First-principles data

Crystal, Space group, expt., Theory, Remark, Result
Ga6PN5, P31m, -, PBE, doubtful, mean electronic relative permittivity 7.182; long-wavelength refractive index (mean over directions) 2.680
ZrTiO4, I41/a, "ZrTiO4 (Pbcn): refractive index = 2.2 (film, at 500 nm)", PBEsol, -, mean electronic relative permittivity 6.092; long-wavelength refractive index (mean over directions) 2.468; birefringence (extraordinary less ordinary index) -0.197
sapphire (Al₂O₃), -, "electronic permittivity = 3.1 (single crystal, 300 K), refractive index = 1.76 (sapphire, visible), size of the birefringence = 0.008 (corundum, single crystal, visible)", PBE, -, mean electronic relative permittivity 3.261; long-wavelength refractive index (mean over directions) 1.806; birefringence (extraordinary less ordinary index) -0.008
TiSiO₄, I4̄, -, PBEsol, -, mean electronic relative permittivity 2.595; long-wavelength refractive index (mean over directions) 1.611; birefringence (extraordinary less ordinary index) 0.000
Al₂GaInN₄, Pm, -, PBEsol, -, mean electronic relative permittivity 5.645; long-wavelength refractive index (mean over directions) 2.376
PdKCsBr₄, Pmmm, -, PBE, -, mean electronic relative permittivity 2.888
LuGaO₃, R3c, -, PBEsol, -, mean electronic relative permittivity 4.331; long-wavelength refractive index (mean over directions) 2.081; birefringence (extraordinary less ordinary index) -0.041
Au6AsPS6, R3, -, PBEsol, -, mean electronic relative permittivity 11.18; long-wavelength refractive index (mean over directions) 3.343
Sn₂SiGeO₈, Immm, -, LDA, -, mean electronic relative permittivity 4.212
cubic perovskite ZrSrO₃, -, -, PBE, -, mean electronic relative permittivity 4.585; long-wavelength refractive index (mean over directions) 2.141; birefringence (extraordinary less ordinary index) 0.000
ZnSiN2, P3m1, -, PBEsol+U, doubtful, mean electronic relative permittivity 5.564
BiNa₂SbO₆, R3, -, PBE, -, mean electronic relative permittivity 3.956; long-wavelength refractive index (mean over directions) 1.989
NbTaBr₅Cl₃, P1, -, PBE+D3(BJ), doubtful, mean electronic relative permittivity 5.010
LiNaCl₂, P4/mmm, -, BLYP, -, mean electronic relative permittivity 2.669; long-wavelength refractive index (mean over directions) 1.634; birefringence (extraordinary less ordinary index) 0.000
rutile HfO₂, P4₂/mnm, "HfO2 (phase not stated): electronic permittivity = 4 (from refractive index squared), refractive index = 1.95 (infrared)", PBEsol, -, mean electronic relative permittivity 4.724; long-wavelength refractive index (mean over directions) 2.173; birefringence (extraordinary less ordinary index) 0.134
PtCs₂ClF₅, I4mm, -, PBEsol, -, mean electronic relative permittivity 2.508; long-wavelength refractive index (mean over directions) 1.584; birefringence (extraordinary less ordinary index) 0.031
CdIn2Se4, P-42m, -, PBE, doubtful, mean electronic relative permittivity 7.680; long-wavelength refractive index (mean over directions) 2.771
PbSb2O6-type SrSb₂O₆, -, -, PBEsol, -, mean electronic relative permittivity 3.479; long-wavelength refractive index (mean over directions) 1.865; birefringence (extraordinary less ordinary index) -0.182
MgNaF₃, Cmcm, "MgNaF3 (neighborite, Pnma): refractive index = 1.364 (at 589 nm, mean, nearly isotropic)", PBEsol, -, mean electronic relative permittivity 1.976; long-wavelength refractive index (mean over directions) 1.406
La₂Cl₃Br₃, Pm, -, PBEsol, -, mean electronic relative permittivity 4.300
SiGeC₂, P4̄m2, -, PBE, -, mean electronic relative permittivity 7.575; long-wavelength refractive index (mean over directions) 2.752
Sn₂GeSi₃N₈, R3m, -, PBEsol, -, mean electronic relative permittivity 6.636; long-wavelength refractive index (mean over directions) 2.576
AuAgK₄P₂, C2/m, -, PBEsol, doubtful, mean electronic relative permittivity 7.115; long-wavelength refractive index (mean over directions) 2.667
Ga₃B₃As₅N, P31m, -, PBEsol, doubtful, mean electronic relative permittivity 11.22; long-wavelength refractive index (mean over directions) 3.350